Simulation summary

We ran r²SCAN+rVV10 on C11H9NO4 (space group P-1) and found that its mean electron effective mass is 2.80 electron masses.
When AuAgF6 (space group P312, no. 149) is calculated with DFT-r2SCAN, the mean electron effective mass is 1.60 electron masses.
We ran DFT-r2SCAN on PON (space group Cc, no. 9) and found that its mean electron effective mass is 1.10 electron masses.
We ran r²SCAN+rVV10 on C4H9ClO2S (space group P21/c, no. 14) and found that its mean electron effective mass is 6.00 electron masses.
We ran r²SCAN+U on GaNiNa2O4 (space group P2/m, no. 10) and found that its mean electron effective mass is 1.70 electron masses.
When mullite-type Mn2BiO5 is calculated with r²SCAN+U, the mean electron effective mass is 3.60 electron masses.
When AsSeCl (space group P3m1) is calculated with r²SCAN+rVV10, the mean electron effective mass is 0.32 electron masses.
When C12H24CaCl2N6O7 (space group C2, no. 5) is calculated with r²SCAN+rVV10, the mean electron effective mass is 5.00 electron masses.
We ran r²SCAN+U on BaInCrF6 (space group P3m1) and found that its mean electron effective mass is 6.00 electron masses.
Experimentally, SiO2 (amorphous) has an electron mass of 0.5 m_e (film, tunnelling effective mass, thermally grown thin oxide, Fowler-Nordheim tunnelling). We ran DFT-r2SCAN on SiO2 (space group Cmcm, no. 63) and found that its mean electron effective mass is 0.64 electron masses.
When HfPdLi4O6 (space group C2, no. 5) is calculated with DFT-r2SCAN, the mean electron effective mass is 2.50 electron masses.
When PuPbRb2Br8 (space group P2/m, no. 10) is calculated with r²SCAN+rVV10, the mean electron effective mass is 26.00 electron masses.
When TlK2BO3 (space group Pmmn, no. 59) is calculated with DFT-r2SCAN, the mean electron effective mass is 0.76 electron masses.
When Li3Mg2UO6 (space group C2/m) is calculated with r²SCAN+U, the mean electron effective mass is 12.00 electron masses.
When AuPd2F6 (space group C2/m, no. 12) is calculated with r²SCAN+rVV10, the mean electron effective mass is 8.10 electron masses.
We ran r²SCAN+rVV10 on AgAcSrS3 (space group Cmcm, no. 63) and found that its mean electron effective mass is 0.82 electron masses.
We ran r²SCAN+U+rVV10 on MnSeO4·5H2O (space group P-1, no. 2) and found that its mean electron effective mass is 0.63 electron masses.
When KCu2HfBr8 (space group P-1) is calculated with r²SCAN+rVV10, the mean electron effective mass is 8.60 electron masses.
When SrYb(CN2)Br2 (space group Cm) is calculated with DFT-r2SCAN, the mean electron effective mass is 0.45 electron masses.
When MgGeB2O6 (space group C2/c, no. 15) is calculated with DFT-r2SCAN, the mean electron effective mass is 0.56 electron masses.
When PuUO4 (space group R-3m, no. 166) is calculated with r²SCAN+U, the mean electron effective mass is 6.30 electron masses.
We ran r²SCAN+U on Ti2MnZnO6 (space group R3, no. 146) and found that its mean electron effective mass is 4.90 electron masses.
We ran r²SCAN+U on Ni2Fe3P6TeO24 (space group R3) and found that its mean electron effective mass is 2.20 electron masses.
When HoHO (space group F-43m, no. 216) is calculated with DFT-r2SCAN, the mean electron effective mass is 0.63 electron masses.
When C8H10N4O4 (space group P-1, no. 2) is calculated with r²SCAN+rVV10, the mean electron effective mass is 5.00 electron masses.
When V3GaZn2O8 (space group R-3, no. 148) is calculated with r²SCAN+U, the mean electron effective mass is 20.00 electron masses.
When ZrAlBr7 (space group Pc, no. 7) is calculated with r²SCAN+rVV10, the mean electron effective mass is 9.60 electron masses.
When Bi4CaO9 (space group P2/c, no. 13) is calculated with DFT-r2SCAN, the mean electron effective mass is 1.20 electron masses.
We ran DFT-r2SCAN on Ru2BiO6 (space group P-31m, no. 162) and found that its mean electron effective mass is 1.60 electron masses.
When CsIF2 (space group P63/mmc, no. 194) is calculated with DFT-r2SCAN, the mean electron effective mass is 0.97 electron masses.
We ran DFT-r2SCAN on In6Ba4O13 (space group Iba2, no. 45) and found that its mean electron effective mass is 0.29 electron masses.
When LaGeSe3 (space group P21/c, no. 14) is calculated with r²SCAN+rVV10, the mean electron effective mass is 0.80 electron masses.